Calculated properties

When SrAu4Bi4 (I4/m) is calculated with rMS-RPBEl (remark: doubtful: it includes the strain energy of another functional's geometry), the formation energy is -0.27 eV per atom.